Computed values

Crystal & Space group & Case & Functional & Remark & ²⁷Al isotropic hyperfine coupling constant [MHz] & Axial part b of the aluminum-27 hyperfine interaction (A∥ = A_iso + 2b) [MHz] \\
\hline
wurtzite AlN & - & Zr-on-Al substitution complexed with a B-on-Al substitution, charge -1, spin 1, about Cs symmetry, nucleus: Al with 4 N at 1.90 to 1.91 Å, 2.97 Å from the atom with the most spin, mean of 2 alike & r2SCAN on HSE06 geometries & sensitive to the k-mesh; the isotropic part lacks core polarization & 11.2 & 3.84 \\
alpha-Al2O3 & - & Rh-on-Al substitution, charge +1, spin 1/2, about C1 symmetry, nucleus: Al with 6 O at 1.82 to 2.05 Å, 2.7 Å from the atom with the most spin & r2SCAN on HSE06 geometries & the isotropic part lacks core polarization & 7.06 & 1.33 \\
HfO4Zr & Pc, monoclinic & F-on-O substitution complexed with an Al-on-Zr substitution, polar orthorhombic phase, Hf and Zr in alternate (001) planes, charge +1, spin 1/2, on the O site with 2 Hf and 1 Zr at a mean 2.11 Å, about C1 symmetry, nucleus: Al with 5 O at 1.87 to 1.97 Å, part of the defect, 1.89 Å from the atom with the most spin & PBEsol on HSE06 geometries & a lower, rearranged state exists; the isotropic part lacks core polarization & -27.6 & 0.76 \\